1. Y2Pt3In5 (Cmc2_1, No. 36): r2SCAN unscreened plasma frequency 3.31 eV, RMS Fermi velocity 4.27 ×10⁵ m/s, ρλ 21.1 ×10⁻¹⁶ Ω m², ω_p,min 1.64 eV, maximum plasma energy ħω_p 4.87 eV, product of bulk resistivity and mean free path (ρ_0λ) along the optimal axis 10.6 ×10⁻¹⁶ Ω m²
2. Y12Ru6Bi (Im-3): r2SCAN unscreened plasma frequency 1.79 eV, RMS Fermi velocity 2.01 ×10⁵ m/s, ρλ 35.3 ×10⁻¹⁶ Ω m², transport spin polarization P_t 39 %
3. Sr2Rh4GaSn3 (P-4m2, No. 115): r2SCAN unscreened plasma frequency 3.88 eV, RMS Fermi velocity 4.98 ×10⁵ m/s, ρλ 17.1 ×10⁻¹⁶ Ω m², ω_p,min 2.97 eV, maximum plasma energy ħω_p 4.26 eV, product of bulk resistivity and mean free path (ρ_0λ) along the optimal axis 13.9 ×10⁻¹⁶ Ω m²
4. LaAg2GaAl (P4/nmm, No. 129): r2SCAN unscreened plasma frequency 4.72 eV, RMS Fermi velocity 5.38 ×10⁵ m/s, ρλ 12.8 ×10⁻¹⁶ Ω m², ω_p,min 3.58 eV, maximum plasma energy ħω_p 5.20 eV, product of bulk resistivity and mean free path (ρ_0λ) along the optimal axis 10.8 ×10⁻¹⁶ Ω m²
5. Ag2Pd2RhO6 (C2/m, No. 12): r2SCAN unscreened plasma frequency 1.37 eV, RMS Fermi velocity 1.40 ×10⁵ m/s, ρλ 43.9 ×10⁻¹⁶ Ω m², ω_p,min 0.93 eV, maximum plasma energy ħω_p 1.84 eV, product of bulk resistivity and mean free path (ρ_0λ) along the optimal axis 26.8 ×10⁻¹⁶ Ω m²
6. Pd8Cu2Al (C2/m, No. 12): r2SCAN unscreened plasma frequency 4.02 eV, RMS Fermi velocity 3.28 ×10⁵ m/s, ρλ 13.2 ×10⁻¹⁶ Ω m², ω_p,min 3.48 eV, maximum plasma energy ħω_p 4.56 eV, product of bulk resistivity and mean free path (ρ_0λ) along the optimal axis 11.6 ×10⁻¹⁶ Ω m²
7. SrAg5Zn2 (Immm, No. 71): r2SCAN unscreened plasma frequency 5.61 eV, RMS Fermi velocity 8.00 ×10⁵ m/s, ρλ 13.4 ×10⁻¹⁶ Ω m², ω_p,min 5.34 eV, maximum plasma energy ħω_p 6.08 eV, product of bulk resistivity and mean free path (ρ_0λ) along the optimal axis 11.7 ×10⁻¹⁶ Ω m²
8. Sc12Ni5Ga (Immm, No. 71): r2SCAN unscreened plasma frequency 1.86 eV, RMS Fermi velocity 1.69 ×10⁵ m/s, ρλ 26.8 ×10⁻¹⁶ Ω m², ω_p,min 1.49 eV, maximum plasma energy ħω_p 2.27 eV, product of bulk resistivity and mean free path (ρ_0λ) along the optimal axis 20.8 ×10⁻¹⁶ Ω m²
9. W2Ga2Al7 (C2/m, No. 12): r2SCAN unscreened plasma frequency 3.40 eV, RMS Fermi velocity 5.03 ×10⁵ m/s, ρλ 23.4 ×10⁻¹⁶ Ω m², ω_p,min 2.36 eV, maximum plasma energy ħω_p 3.98 eV, product of bulk resistivity and mean free path (ρ_0λ) along the optimal axis 18.7 ×10⁻¹⁶ Ω m²
10. Nb4SnC2Te (P-6m2, No. 187): r2SCAN unscreened plasma frequency 4.39 eV, RMS Fermi velocity 4.77 ×10⁵ m/s, ρλ 14.6 ×10⁻¹⁶ Ω m², ω_p,min 3.68 eV, maximum plasma energy ħω_p 4.71 eV, product of bulk resistivity and mean free path (ρ_0λ) along the optimal axis 11.7 ×10⁻¹⁶ Ω m²
11. Zr2MnFe (P4/mmm): r2SCAN unscreened plasma frequency 5.27 eV, RMS Fermi velocity 4.49 ×10⁵ m/s, ρλ 8.55 ×10⁻¹⁶ Ω m², ω_p,min 5.11 eV, maximum plasma energy ħω_p 5.35 eV, product of bulk resistivity and mean free path (ρ_0λ) along the optimal axis 8.01 ×10⁻¹⁶ Ω m²
12. Ca8RhIn2 (C2/m, No. 12): r2SCAN unscreened plasma frequency 1.98 eV, RMS Fermi velocity 2.37 ×10⁵ m/s, ρλ 32.3 ×10⁻¹⁶ Ω m², ω_p,min 1.71 eV, maximum plasma energy ħω_p 2.14 eV, product of bulk resistivity and mean free path (ρ_0λ) along the optimal axis 28.8 ×10⁻¹⁶ Ω m²
13. Yb3Ag2 (P4/mbm, No. 127): r2SCAN unscreened plasma frequency 2.45 eV, RMS Fermi velocity 2.46 ×10⁵ m/s, ρλ 22.8 ×10⁻¹⁶ Ω m², ω_p,min 2.32 eV, maximum plasma energy ħω_p 2.69 eV, product of bulk resistivity and mean free path (ρ_0λ) along the optimal axis 19.1 ×10⁻¹⁶ Ω m²
14. Zr2PdN (Cmcm, No. 63): r2SCAN unscreened plasma frequency 3.95 eV, RMS Fermi velocity 3.28 ×10⁵ m/s, ρλ 11.4 ×10⁻¹⁶ Ω m², ω_p,min 3.53 eV, maximum plasma energy ħω_p 4.56 eV, product of bulk resistivity and mean free path (ρ_0λ) along the optimal axis 9.44 ×10⁻¹⁶ Ω m²
15. Y4PTe2S (P2/m, No. 10): r2SCAN+rVV10 unscreened plasma frequency 3.36 eV, RMS Fermi velocity 5.62 ×10⁵ m/s, ρλ 25.6 ×10⁻¹⁶ Ω m², ω_p,min 2.26 eV, maximum plasma energy ħω_p 3.90 eV, product of bulk resistivity and mean free path (ρ_0λ) along the optimal axis 19.6 ×10⁻¹⁶ Ω m²
16. LaNiAg2 (Cmcm, No. 63): r2SCAN unscreened plasma frequency 3.58 eV, RMS Fermi velocity 4.53 ×10⁵ m/s, ρλ 18.2 ×10⁻¹⁶ Ω m², ω_p,min 2.42 eV, maximum plasma energy ħω_p 4.13 eV, product of bulk resistivity and mean free path (ρ_0λ) along the optimal axis 14.3 ×10⁻¹⁶ Ω m²